Relaxed structures from a DFT study of these cases:
- an O vacancy with added H near the interface of amorphous HfO2 on monolayer MoS2
- an O vacancy near the interface of amorphous HfO2 on monolayer MoS2

They can include metastable forms and reference structures, such as a clean host or a free molecule. Learned potentials proposed many of the starting structures, and made any amorphous part.

A periodic cell (H9Hf46Mo16O95S32, net moment 1 μB), relaxed in r2SCAN+rVV10:
198
Lattice="12.6898 0 0 0 10.9897 0 0 0 19.6023" pbc="T T T"
S 0.381 9.894 1.341
S 1.965 1.683 1.373
S 11.449 1.67 1.393
S 0.375 4.4 1.387
S 11.457 7.129 1.403
S 1.978 7.158 1.446
S 9.858 9.922 1.422
S 5.111 1.683 1.501
S 8.245 1.684 1.488
S 6.7 4.445 1.53
S 9.867 4.395 1.469
S 3.577 4.465 1.465
S 8.249 7.164 1.515
S 6.69 9.948 1.532
S 3.569 9.958 1.459
S 5.123 7.226 1.576
Mo 0.394 0.72 2.874
Mo 1.997 3.491 2.918
Mo 11.49 8.993 2.927
Mo 3.463 0.808 2.991
Mo 9.885 0.759 2.978
Mo 11.49 3.482 2.98
Mo 0.373 6.232 2.962
Mo 9.879 6.243 3.001
Mo 1.95 9.017 2.967
Mo 8.296 9.009 3.04
Mo 6.695 0.775 3.083
Mo 5.109 3.516 3.063
Mo 8.295 3.509 3.051
Mo 3.528 6.266 3.062
Mo 6.696 6.268 3.104
Mo 5.108 9.045 3.091
S 11.548 1.635 4.505
S 0.415 4.359 4.502
S 11.483 7.17 4.486
S 9.946 9.906 4.508
S 0.394 9.953 4.489
S 5.032 1.685 4.602
S 8.336 1.676 4.605
S 3.485 4.385 4.595
S 6.708 4.413 4.633
S 9.926 4.413 4.568
S 1.907 7.191 4.555
S 8.328 7.177 4.611
S 6.719 9.932 4.64
S 3.44 9.997 4.574
S 5.088 7.196 4.651
H 3.238 2.4 6.445
S 2.036 1.782 6.479
H 8.567 10.024 6.691
H 11.232 7.386 6.818
H 8.76 3.328 7.147
H 6.128 5.367 7.327
O 8.943 10.624 7.34
O 11.732 10.593 7.266
O 11.999 7.442 7.404
Hf 10.482 1.076 7.473
O 11.786 2.498 7.529
O 6.511 6.23 7.541
O 3.428 6.558 7.56
O 5.088 3.758 7.742
O 1.352 4.654 7.678
O 8.705 2.746 7.924
O 4.096 9.675 7.913
O 1.725 9.649 8.036
Hf 3.386 4.69 8.206
O 4.912 0.992 8.271
Hf 2.907 0.337 8.406
O 10.865 4.89 8.425
Hf 12.457 9.224 8.429
Hf 0.721 2.834 8.546
O 7.345 8.88 8.499
Hf 6.37 2.516 8.648
Hf 12.589 5.792 8.594
Hf 3.073 8.073 8.704
Hf 5.782 10.119 8.886
O 1.112 7.413 9.13
O 7.269 0.596 9.231
O 0.92 0.998 9.276
Hf 6.987 6.937 9.265
O 10.238 0.644 9.382
O 2.762 3.051 9.45
O 8.908 6.324 9.435
O 10.51 8.764 9.422
Hf 8.899 9.957 9.399
O 7.239 4.323 9.552
Hf 9.392 4.298 9.634
O 5.08 7.933 9.612
O 0.481 4.188 10.051
O 3.429 5.484 10.081
O 2.98 0.035 10.37
O 0.238 9.612 10.382
O 5.731 2.454 10.515
O 11.97 6.461 10.468
O 10.959 3.11 10.596
O 5.594 10.477 10.813
O 2.867 8.151 10.852
O 8.241 8.455 10.854
O 8.371 2.579 10.98
Hf 9.995 7.264 10.959
O 6.325 6.141 11.111
Hf 0.969 0.395 11.221
Hf 0.671 7.833 11.224
Hf 10.119 1.475 11.299
O 8.674 10.855 11.294
Hf 6.906 0.994 11.426
Hf 2.614 3.924 11.364
O 10.028 5.245 11.41
Hf 4.413 6.769 11.374
Hf 6.611 4.088 11.55
Hf 11.962 4.625 11.72
Hf 3.848 10.022 11.9
O 1.301 5.43 11.986
O 1.574 2.212 12.056
O 11.425 8.181 12.141
O 11.843 0.662 12.184
O 4.61 4.329 12.168
O 5.091 8.462 12.475
O 1.868 10.145 12.514
Hf 8.046 9.218 12.771
O 6.62 2.381 13.013
O 7.976 4.604 13.022
O 9.074 7.315 12.995
O 4.326 0.471 13.088
O 1.27 7.812 13.089
O 3.543 6.51 13.236
O 6.95 10.827 13.186
O 9.607 1.624 13.274
O 12.111 3.483 13.383
O 9.744 9.758 13.522
O 2.572 3.944 13.62
O 11.966 6.051 13.643
Hf 1.585 6 14.03
Hf 10.847 7.875 14.079
Hf 10.971 0.288 14.152
Hf 1.133 2.513 14.152
O 5.816 5.887 14.187
Hf 8.336 2.949 14.27
Hf 4.417 4.417 14.438
Hf 7.858 6.207 14.399
Hf 4.869 7.712 14.367
O 7.011 8.244 14.414
Hf 1.399 9.375 14.425
Hf 5.691 0.796 14.468
O 12.047 9.522 14.557
O 1.514 0.465 14.669
O 3.364 9.022 14.845
O 4.579 2.435 15.092
O 9.798 6.098 15.143
Hf 11.36 4.702 15.204
O 12.249 1.684 15.349
O 0.732 4.478 15.329
O 1.163 7.454 15.418
O 7.335 1.708 15.506
O 9.984 3.192 15.455
O 7.613 4.452 15.502
O 3.189 5.675 15.516
O 5.519 10.188 15.662
O 9.986 0.463 15.819
O 9.73 8.638 15.881
O 2.068 2.526 16.099
O 11.787 6.474 16.429
O 5.052 7.706 16.39
O 7.655 6.845 16.482
O 5.09 4.418 16.57
Hf 6.901 8.806 16.64
Hf 1.093 0.647 16.725
O 1.449 9.601 16.66
Hf 3.711 9.435 16.871
Hf 11.037 2.006 17.053
Hf 4.042 2.399 17.071
Hf 9.967 7.047 17.117
O 7.891 10.456 17.14
O 11.633 4.007 17.173
O 3.16 0.457 17.275
Hf 1.03 3.911 17.314
Hf 7.009 4.982 17.334
Hf 0.624 7.657 17.285
O 11.886 0.045 17.402
Hf 10.07 10.114 17.39
Hf 7.572 1.475 17.476
Hf 3.601 5.902 17.471
O 5.623 1.498 17.843
O 2.87 7.835 17.804
O 1.421 5.852 17.871
O 11.4 8.404 17.933
O 0.357 2.132 18.009
O 7.673 3.35 18.111
O 3.046 3.912 18.051
O 9.567 1.177 18.196
O 8.961 5.6 18.232
O 5.465 9.356 18.167
O 8.736 8.456 18.255
O 5.459 5.939 18.517
H 5.661 10.197 18.606
H 9.351 4.855 18.707
H 5.583 6.61 19.208
H 8.595 8.207 19.181

A periodic cell (H9Hf46Mo16O95S32, charge -1, net moment 2 μB), relaxed in r2SCAN+rVV10:
198
Lattice="12.6898 0 0 0 10.9897 0 0 0 19.6023" pbc="T T T"
S 1.901 1.674 1.393
S 11.374 1.681 1.411
S 0.288 4.401 1.402
S 11.385 7.133 1.416
S 0.32 9.904 1.366
S 3.492 9.916 1.444
S 9.796 9.932 1.427
S 5.067 1.705 1.489
S 8.181 1.69 1.488
S 3.499 4.449 1.489
S 6.627 4.442 1.534
S 9.791 4.402 1.479
S 1.897 7.147 1.458
S 8.177 7.168 1.511
S 6.62 9.949 1.527
S 5.044 7.205 1.572
Mo 0.303 0.76 2.901
Mo 1.88 3.487 2.935
Mo 11.419 9.001 2.934
Mo 3.447 0.772 2.957
Mo 9.81 0.769 2.988
Mo 11.402 3.49 3
Mo 0.294 6.227 2.978
Mo 9.798 6.249 3.009
Mo 1.882 9.003 2.978
Mo 8.225 9.013 3.035
Mo 6.629 0.781 3.075
Mo 5.044 3.515 3.073
Mo 8.22 3.515 3.056
Mo 3.45 6.256 3.069
Mo 6.626 6.266 3.101
Mo 5.037 9.031 3.08
S 11.454 1.648 4.547
S 0.321 4.358 4.534
S 11.402 7.177 4.493
S 9.872 9.909 4.508
S 0.328 9.964 4.49
S 4.971 1.672 4.6
S 8.257 1.681 4.61
S 3.399 4.374 4.603
S 6.636 4.419 4.637
S 9.838 4.424 4.581
S 1.835 7.181 4.566
S 5.018 7.191 4.647
S 8.248 7.187 4.61
S 6.644 9.932 4.629
S 3.387 9.988 4.57
H 3.195 2.392 6.373
S 2.011 1.753 6.49
H 11.465 7.397 6.632
H 8.642 10.011 6.67
H 8.755 3.333 7.131
H 6.153 5.383 7.292
O 8.953 10.625 7.342
O 11.759 10.601 7.277
Hf 10.505 1.081 7.427
O 12.086 7.45 7.38
O 6.526 6.239 7.547
O 11.79 2.509 7.574
O 3.448 6.559 7.563
O 5.114 3.76 7.747
O 1.371 4.649 7.683
O 8.71 2.763 7.918
O 4.122 9.673 7.924
O 1.753 9.645 8.05
Hf 3.408 4.689 8.191
O 4.936 0.994 8.273
Hf 2.936 0.338 8.402
O 10.897 4.896 8.434
Hf 12.486 9.225 8.426
O 7.368 8.879 8.506
Hf 6.397 2.521 8.641
Hf 0.744 2.829 8.553
Hf 12.617 5.801 8.581
Hf 3.101 8.069 8.713
Hf 5.811 10.125 8.881
O 7.292 0.599 9.23
O 1.147 7.404 9.154
O 0.945 0.995 9.284
Hf 7.009 6.937 9.267
O 10.242 0.66 9.359
O 8.931 6.323 9.432
O 10.539 8.764 9.418
Hf 8.93 9.962 9.388
O 2.793 3.051 9.45
O 7.259 4.33 9.556
Hf 9.414 4.298 9.627
O 5.102 7.924 9.619
O 0.528 4.185 10.072
O 3.448 5.489 10.073
O 3.006 0.036 10.372
O 0.266 9.606 10.386
O 5.758 2.456 10.513
O 11.989 6.46 10.461
O 10.987 3.116 10.595
O 5.621 10.476 10.811
O 2.896 8.151 10.866
O 8.269 8.456 10.853
O 8.398 2.581 10.972
Hf 10.018 7.264 10.953
O 6.355 6.145 11.119
Hf 0.996 0.39 11.223
Hf 0.695 7.825 11.229
Hf 10.145 1.474 11.279
Hf 2.615 3.933 11.349
O 8.699 10.854 11.289
Hf 6.933 0.995 11.421
O 10.048 5.246 11.409
Hf 4.437 6.757 11.379
Hf 6.631 4.09 11.548
Hf 11.983 4.631 11.717
Hf 3.873 10.016 11.894
O 1.319 5.453 11.989
O 1.598 2.211 12.058
O 11.447 8.176 12.14
O 11.864 0.662 12.174
O 4.628 4.346 12.159
O 5.119 8.46 12.474
O 1.897 10.146 12.519
Hf 8.066 9.217 12.766
O 6.642 2.381 13.01
O 7.998 4.603 13.021
O 9.096 7.314 12.994
O 4.351 0.459 13.092
O 1.292 7.819 13.097
O 3.564 6.514 13.244
O 6.976 10.83 13.186
O 9.628 1.626 13.261
O 12.137 3.49 13.379
O 9.764 9.757 13.517
O 2.587 3.953 13.613
O 11.987 6.056 13.649
Hf 1.604 6.006 14.037
Hf 10.988 0.294 14.144
Hf 10.866 7.879 14.079
Hf 1.154 2.517 14.15
O 5.838 5.89 14.184
Hf 8.357 2.947 14.269
Hf 4.433 4.425 14.436
Hf 7.88 6.207 14.398
Hf 4.894 7.719 14.368
O 7.036 8.245 14.413
Hf 1.421 9.377 14.431
Hf 5.714 0.794 14.47
O 12.068 9.528 14.549
O 1.535 0.468 14.669
O 3.384 9.021 14.853
O 4.597 2.438 15.081
O 9.821 6.1 15.143
Hf 11.381 4.704 15.207
O 12.267 1.686 15.339
O 0.752 4.481 15.331
O 10.007 3.193 15.446
O 1.174 7.457 15.425
O 7.358 1.707 15.507
O 7.634 4.452 15.499
O 3.205 5.675 15.519
O 5.541 10.184 15.663
O 10.006 0.461 15.811
O 9.754 8.637 15.877
O 2.084 2.529 16.095
O 11.807 6.467 16.443
O 5.075 7.704 16.385
O 7.678 6.841 16.477
O 5.111 4.421 16.561
Hf 6.925 8.8 16.649
Hf 1.114 0.648 16.724
O 1.47 9.603 16.664
Hf 3.736 9.435 16.879
Hf 11.056 2.004 17.05
Hf 4.06 2.402 17.064
Hf 9.989 7.048 17.122
O 7.914 10.455 17.128
O 11.65 4.004 17.169
O 3.181 0.459 17.265
Hf 1.047 3.912 17.318
Hf 7.032 4.982 17.337
Hf 0.645 7.658 17.296
O 11.906 0.044 17.389
Hf 10.089 10.116 17.391
Hf 7.587 1.47 17.484
Hf 3.622 5.899 17.477
O 5.639 1.507 17.828
O 2.889 7.832 17.797
O 1.44 5.851 17.871
O 11.417 8.409 17.928
O 0.37 2.13 17.999
O 3.065 3.912 18.041
O 7.702 3.348 18.096
O 9.587 1.171 18.187
O 8.976 5.603 18.229
O 5.49 9.324 18.168
O 8.748 8.455 18.25
O 5.482 5.936 18.509
H 5.692 10.101 18.707
H 9.358 4.889 18.758
H 8.602 8.213 19.178
H 5.583 6.554 19.254

A periodic cell (H9Hf46Mo16O95S32, charge +3), relaxed in r2SCAN+rVV10:
198
Lattice="12.6898 0 0 0 10.9897 0 0 0 19.6023" pbc="T T T"
S 7.851 1.301 1.494
S 11.094 1.297 1.512
S 9.479 4.033 1.491
S 12.686 4.034 1.522
S 6.267 4.051 1.543
S 1.574 6.789 1.542
S 7.854 6.791 1.505
S 11.078 6.777 1.472
S 0.007 9.554 1.498
S 9.484 9.55 1.489
S 1.567 1.302 1.571
S 4.697 1.309 1.574
S 3.133 4.046 1.603
S 4.683 6.815 1.606
S 6.28 9.55 1.558
S 3.153 9.558 1.562
Mo 9.463 0.387 3.028
Mo 9.467 5.879 3.031
Mo 11.088 8.62 3.017
Mo 3.132 0.383 3.141
Mo 6.3 0.388 3.107
Mo 12.662 0.369 3.098
Mo 1.544 3.128 3.139
Mo 4.72 3.132 3.144
Mo 7.887 3.136 3.053
Mo 11.069 3.14 3.062
Mo 3.125 5.879 3.149
Mo 6.301 5.882 3.106
Mo 12.655 5.873 3.065
Mo 1.558 8.621 3.09
Mo 4.719 8.637 3.14
Mo 7.889 8.622 3.061
S 7.908 1.316 4.618
S 11.02 1.292 4.585
S 9.475 4.061 4.604
S 12.622 4.064 4.644
S 7.914 6.8 4.621
S 11.041 6.795 4.571
S 9.505 9.524 4.556
S 12.648 9.509 4.61
S 1.531 1.289 4.701
S 4.728 1.294 4.691
S 3.131 4.047 4.718
S 6.34 4.049 4.659
S 1.517 6.795 4.663
S 4.732 6.795 4.69
S 3.119 9.528 4.686
S 6.337 9.543 4.671
H 8.656 9.925 6.684
H 11.45 7.314 6.763
H 8.841 3.429 7.04
O 11.694 2.524 7.233
O 11.743 10.634 7.185
Hf 10.434 1.065 7.322
H 6.153 5.495 7.318
O 8.923 10.625 7.288
O 12.189 7.463 7.373
O 6.578 6.347 7.507
O 3.294 6.611 7.603
O 8.75 2.869 7.832
O 5.161 3.93 7.78
O 1.392 4.407 7.85
O 4.162 9.879 7.895
O 1.79 9.901 7.99
O 4.981 1.192 8.225
Hf 3.426 4.76 8.256
Hf 2.966 0.564 8.428
Hf 12.538 9.329 8.365
O 11.288 4.84 8.537
O 7.417 8.971 8.515
Hf 6.536 2.69 8.569
Hf 0.22 5.963 8.643
Hf 3.18 8.257 8.671
Hf 0.032 3.038 8.79
Hf 5.891 10.292 8.798
O 1.224 7.673 9.146
O 7.366 0.744 9.168
O 1.069 1.375 9.175
Hf 7.107 7.014 9.232
O 10.319 0.722 9.286
O 9.091 6.387 9.347
O 10.63 8.83 9.367
Hf 9.013 10.012 9.368
O 7.377 4.474 9.515
O 5.147 7.992 9.519
O 3.247 2.984 9.649
Hf 9.519 4.385 9.611
H 4.155 2.68 9.875
O 3.489 5.56 10.117
O 0.818 4.323 10.249
O 3.061 0.147 10.293
O 0.304 9.86 10.289
O 5.878 2.596 10.446
O 11.284 3.069 10.378
O 12.169 6.608 10.474
O 5.662 10.621 10.723
O 2.988 8.328 10.806
O 8.399 8.527 10.82
O 8.6 2.747 10.864
Hf 10.149 7.34 10.925
O 6.424 6.271 11.075
Hf 1.071 0.589 11.175
Hf 10.24 1.54 11.228
Hf 0.766 8.118 11.239
O 8.792 10.965 11.229
O 10.22 5.269 11.327
Hf 4.511 6.919 11.328
Hf 7.019 1.096 11.358
Hf 2.713 4.079 11.52
Hf 6.728 4.228 11.541
Hf 12.18 4.808 11.802
Hf 3.959 10.158 11.88
O 11.965 0.79 12.135
O 1.727 2.321 12.103
O 1.446 5.6 12.105
O 11.53 8.351 12.092
O 4.767 4.424 12.196
O 5.202 8.611 12.424
O 1.932 10.287 12.433
Hf 8.177 9.317 12.739
O 6.796 2.485 12.924
O 4.444 0.634 13.019
O 8.11 4.73 12.978
O 9.23 7.409 12.952
O 1.389 7.969 13.085
O 7.043 10.92 13.091
O 9.726 1.748 13.19
O 3.68 6.653 13.206
O 12.249 3.585 13.374
O 9.853 9.89 13.499
O 12.057 6.175 13.6
O 2.729 4.069 13.658
Hf 11.084 0.437 14.124
Hf 1.749 6.174 14.08
Hf 10.967 8.02 14.064
Hf 1.279 2.625 14.185
Hf 8.475 3.069 14.239
O 5.953 6.029 14.176
Hf 5.011 7.858 14.336
Hf 5.825 0.916 14.418
Hf 7.998 6.329 14.377
O 7.157 8.367 14.369
Hf 1.516 9.53 14.42
Hf 4.581 4.55 14.469
O 12.166 9.683 14.503
O 1.68 0.598 14.668
O 3.481 9.149 14.798
O 4.732 2.551 15.088
O 9.932 6.224 15.133
Hf 11.487 4.828 15.202
O 12.39 1.793 15.341
O 0.865 4.617 15.318
O 10.123 3.304 15.413
O 1.244 7.618 15.415
O 7.461 1.821 15.454
O 7.737 4.566 15.461
O 3.342 5.837 15.517
O 5.648 10.305 15.589
O 10.111 0.599 15.792
O 9.903 8.755 15.849
O 2.205 2.656 16.108
O 11.92 6.58 16.442
O 7.791 6.97 16.448
O 5.176 7.848 16.362
O 5.228 4.547 16.569
Hf 7.021 8.934 16.615
Hf 1.227 0.772 16.737
O 1.573 9.73 16.651
Hf 3.827 9.555 16.841
Hf 11.167 2.121 17.044
Hf 4.186 2.513 17.073
Hf 10.099 7.16 17.11
O 8.027 10.579 17.081
O 11.762 4.115 17.157
O 3.294 0.581 17.274
Hf 1.163 4.039 17.308
Hf 7.157 5.106 17.306
Hf 0.741 7.781 17.299
Hf 10.195 10.232 17.349
O 12.01 0.164 17.39
Hf 7.705 1.595 17.442
Hf 3.743 6.034 17.479
O 2.997 7.963 17.8
O 5.764 1.607 17.854
O 1.553 5.974 17.871
O 11.515 8.516 17.95
O 0.487 2.257 18.014
O 3.193 4.045 18.047
O 7.811 3.467 18.081
O 5.579 9.548 18.114
O 9.688 1.287 18.182
O 9.105 5.701 18.212
O 8.832 8.566 18.208
O 5.636 6.099 18.493
H 5.751 10.436 18.469
H 9.483 4.926 18.647
H 5.804 6.812 19.121
H 8.715 8.419 19.154

A periodic cell (H9Hf46Mo16O95S32, charge +3), relaxed in r2SCAN+rVV10:
198
Lattice="12.6898 0 0 0 10.9897 0 0 0 19.6023" pbc="T T T"
S 7.703 1.464 1.504
S 10.924 1.468 1.541
S 6.117 4.206 1.536
S 9.324 4.185 1.521
S 12.511 4.189 1.544
S 10.913 6.936 1.485
S 1.398 6.951 1.536
S 7.705 6.953 1.501
S 2.982 9.719 1.541
S 9.322 9.724 1.5
S 12.521 9.724 1.501
S 1.389 1.468 1.572
S 4.533 1.475 1.563
S 2.957 4.211 1.595
S 4.526 6.971 1.573
S 6.125 9.721 1.552
Mo 9.303 6.038 3.044
Mo 10.923 8.783 3.027
Mo 2.958 0.542 3.123
Mo 12.492 0.535 3.11
Mo 6.141 0.553 3.102
Mo 9.302 0.552 3.054
Mo 1.381 3.29 3.148
Mo 4.553 3.306 3.127
Mo 7.723 3.294 3.069
Mo 10.904 3.298 3.1
Mo 2.964 6.046 3.133
Mo 6.14 6.045 3.088
Mo 12.491 6.036 3.076
Mo 1.391 8.785 3.081
Mo 4.557 8.798 3.115
Mo 7.726 8.786 3.06
S 10.856 1.446 4.631
S 7.736 1.472 4.632
S 9.302 4.225 4.63
S 7.741 6.965 4.615
S 10.875 6.955 4.58
S 9.335 9.681 4.57
S 12.491 9.672 4.609
S 1.371 1.442 4.697
S 4.547 1.464 4.656
S 2.976 4.223 4.713
S 6.164 4.221 4.652
S 12.469 4.23 4.667
S 1.365 6.963 4.659
S 4.574 6.963 4.667
S 2.962 9.689 4.667
S 6.165 9.704 4.663
H 5.24 1.403 6.731
H 11.273 7.89 6.658
H 8.851 10.015 6.732
H 8.985 3.496 7.131
O 11.617 10.596 7.198
O 11.89 2.421 7.305
H 6.209 5.499 7.298
O 12.025 7.803 7.26
O 8.829 10.713 7.402
Hf 10.468 1.129 7.455
O 5.758 1.22 7.532
O 6.794 6.25 7.479
O 3.384 6.54 7.608
O 1.752 9.867 7.849
O 8.881 2.907 7.902
O 5.223 3.887 7.901
O 1.26 4.823 7.98
O 2.517 2.624 8.137
O 4.186 10.053 8.062
Hf 3.405 4.649 8.21
Hf 2.666 0.588 8.408
Hf 12.58 6.175 8.379
O 11.274 4.72 8.509
Hf 12.546 9.493 8.504
Hf 6.109 10.36 8.542
Hf 3.19 8.243 8.565
O 7.467 8.883 8.585
Hf 6.723 2.795 8.666
Hf 0.407 3.047 8.71
O 1.178 7.689 9.002
O 7.414 0.779 9.304
O 0.786 1.043 9.259
Hf 7.149 6.878 9.273
O 10.364 0.654 9.39
O 9.197 6.367 9.403
O 5.128 7.683 9.413
O 10.698 8.814 9.497
Hf 9.057 9.963 9.475
O 7.449 4.544 9.59
Hf 9.622 4.353 9.706
O 3.602 5.129 10.159
O 3.068 0.339 10.284
O 11.309 3.075 10.443
O 12.249 6.418 10.38
O 5.916 2.568 10.465
O 0.454 9.733 10.47
O 5.671 10.454 10.477
O 1.059 3.662 10.56
O 3.007 8.26 10.658
O 8.65 2.78 10.878
O 8.456 8.454 10.893
Hf 10.197 7.268 11.008
O 6.414 6.189 11.165
Hf 4.514 6.853 11.228
Hf 0.846 7.896 11.198
Hf 1.11 0.564 11.286
Hf 10.24 1.548 11.273
O 8.767 10.932 11.296
Hf 6.851 0.947 11.406
O 10.318 5.23 11.431
Hf 6.787 4.136 11.632
Hf 2.799 3.96 11.741
Hf 4.027 10.167 11.74
Hf 12.28 4.613 11.754
O 1.496 5.549 12.04
O 11.66 8.156 12.118
O 12.012 0.79 12.192
O 2.027 2.121 12.36
O 4.867 4.173 12.399
O 5.128 8.544 12.373
O 2.14 10.307 12.502
O 4.861 0.67 12.677
Hf 8.284 9.272 12.789
O 6.936 2.401 12.964
O 8.183 4.682 13.036
O 9.322 7.356 13.021
O 1.529 7.932 13.041
O 3.739 6.499 13.143
O 9.799 1.71 13.247
O 7.143 10.819 13.191
O 12.386 3.526 13.407
O 9.996 9.817 13.487
O 12.207 6.116 13.698
O 2.718 4.097 13.781
Hf 1.766 6.127 14.084
Hf 11.082 7.938 14.11
Hf 11.156 0.38 14.155
O 6.018 5.952 14.24
Hf 1.365 2.538 14.299
Hf 8.551 3.02 14.281
Hf 5.02 7.751 14.292
Hf 5.918 0.901 14.437
Hf 8.062 6.281 14.42
O 7.176 8.301 14.355
Hf 1.615 9.479 14.417
Hf 4.638 4.498 14.527
O 12.267 9.627 14.511
O 1.782 0.523 14.77
O 3.559 9.087 14.838
O 4.721 2.455 15.103
O 10.008 6.162 15.17
Hf 11.571 4.776 15.256
O 12.457 1.71 15.393
O 0.932 4.569 15.426
O 1.292 7.578 15.411
O 7.498 1.782 15.496
O 10.207 3.244 15.453
O 7.817 4.518 15.516
O 3.429 5.877 15.525
O 5.685 10.335 15.633
O 10.166 0.538 15.819
O 9.974 8.701 15.867
O 2.25 2.584 16.206
O 5.251 7.828 16.327
O 11.986 6.528 16.481
O 7.853 6.934 16.471
O 5.28 4.46 16.607
Hf 7.065 8.889 16.582
O 1.639 9.656 16.694
Hf 1.279 0.687 16.817
Hf 3.898 9.498 16.863
Hf 11.217 2.064 17.083
Hf 4.234 2.439 17.125
Hf 10.162 7.11 17.141
O 8.073 10.527 17.104
O 11.802 4.063 17.225
Hf 7.209 5.061 17.339
Hf 0.805 7.732 17.315
O 12.054 0.099 17.443
O 3.344 0.513 17.358
Hf 1.203 3.982 17.392
Hf 10.241 10.177 17.375
Hf 7.745 1.54 17.49
Hf 3.787 5.979 17.501
O 3.076 7.903 17.825
O 5.814 1.555 17.922
O 1.615 5.927 17.918
O 11.589 8.461 17.974
O 0.516 2.191 18.078
O 7.848 3.421 18.121
O 3.252 3.99 18.09
O 5.66 9.44 18.131
O 9.728 1.237 18.213
O 9.148 5.662 18.244
O 8.919 8.523 18.238
O 5.678 6.095 18.501
H 5.847 10.303 18.533
H 9.533 4.882 18.664
H 5.847 6.882 19.034
H 8.777 8.359 19.176
